Simulation summary

optB88-vdW//r2SCAN+rVV10 gives the reaction Hf(NEtMe)4 → HfC12H32N4(H)* (in which the surface's O-H bond parts, with what it took from the surface in brackets; Hf(NEtMe)4 = tetrakis(ethylmethylamido)hafnium) at a full inhibitor layer of bis(dimethylamino)dimethylsilane (bound by SiMe2(NMe2)2 + H* → SiC4H12N* + C2H7N; 1.7 per nm²) on amorphous HfO2 surface with an OH density of 6.7 nm⁻² (1.19 nm² surface unit cell) (remark: not checked against measurements; a product has no bond to the surface, and might desorb; one patch of a glass that a learned potential made) a ΔE_rxn (separated reactants → adsorbed products) of -1.10 eV.

PBE0-D3(BJ)//ωB97X-D3(BJ) predicts that the gas-phase dissociative electron attachment e⁻ + SiMe2(NiPr2) → SiMe2⁻ + NiPr2 (remark: not checked against measurements) has a thermochemical onset at 0 K of 2.30 eV.

transition-state theory on r2SCAN+rVV10 predicts that the reaction Si-O + H2 → Si-H + H-O of one molecule with one Si-O bond in organosilicate glass (SiCOH) with one methyl group to three Si (modelled as Si30C10O55H30) (at one 1.61 Å bond picked as typical, with the attacked Si bonded to 4 O, and the leaving O to 2 Si at an angle of 142° to the bond) (remark: not checked against measurements; the glass is a bond-switching model; no tunnelling or back reaction) has a log₁₀ A (pre-exponential factor A in s⁻¹, with zero-point correction, 25 °C) of 9.0, a log10 rate coefficient (s⁻¹, molecule already at the bond, 400 °C) of -11.2, a log10 of the reaction rate per bond in s⁻¹ at 400 °C, in equilibrium with the gas at 1 bar of -13.5, a log₁₀ A (pre-exponential factor A in s⁻¹, with zero-point correction, 400 °C) of 9.1, a log10 rate coefficient (s⁻¹, molecule already at the bond, 900 °C) of -2.7 and a log10 of the reaction rate per bond in s⁻¹ at 900 °C, in equilibrium with the gas at 1 bar of -4.9.

DFT (PBEsol) predicts that the band of the antisymmetric N-H stretch of weakly hydrogen-bonded NH2 bonded to Al (one mode per cell) at the reacting site after the step N-H* + Hf(NMe2)4 → N-Hf(NMe2)3* + HNMe2 on AlN(10-10) with NH2 and H coadsorbed one per site on all first-layer Al and N atoms respectively (0.9 nm² supercell) (remark: the product may have lower forms) has an average bond length for the stretching mode of 1.025 Å.

r2SCAN+rVV10 predicts that the band of the symmetric N-H stretch of weakly hydrogen-bonded NH2 bonded to Si (one mode per cell) at the reacting site after the step N-H* + SiMe3(NMe2) → N-SiMe3* + HNMe2 on Si(100)-(2×1), with one NH2 and one H on each dimer, and every NH2 on the same side of the row (1.2 nm² cell) (remark: the product may have lower forms) has an average bond length for the stretching mode of 1.013 Å, a bond-projected interatomic force constant in Cartesian coordinates of 41.3 eV/Å² and a d_HB(H···C) of 2.49 Å.

ωB97M-V without VV10//ωB97X-D3(BJ) gives gaseous ZnEt(NH2) (name: amido(ethyl)zinc) (remark: not checked against measurements) a mean electronic polarisability at zero frequency of 9.08 Å^3.

r2SCAN with HSE06 band edges gives Cl on N's site in YAl3N4 in Cm (an ordered alloy, on the 2a site with 4 Al neighbours at a mean 2.02 Å, in the growth that favours it most, with chemical potentials relative to the elements of -3.26 eV for Cl and -2.89 eV for N) (remark: a lower state may be missing; the host itself is unstable; the chemical potentials are unsure; not converged with the cell's size; not checked against measurements) a charge-state +2 formation energy (E_F at the VB maximum) of -4.07 eV and a formation energy ΔE_f with the Fermi level at the center of the bandgap of -0.36 eV.

scalar-relativistic r2SCAN predicts that a two-atom system of uncharged P and Nb in free space (interaction energy as a fraction of the bare internuclear repulsion, lowest state identified) (remark: not checked against measurements) has a screening function φ(0.5 Å) of 0.0662, a screening function φ(0.6 Å) of 0.0451, a screening function φ(0.7 Å) of 0.0325, a screening function φ(0.8 Å) of 0.0239, a screening function φ(0.9 Å) of 0.0175 and a screening function φ(1 Å) of 0.0125.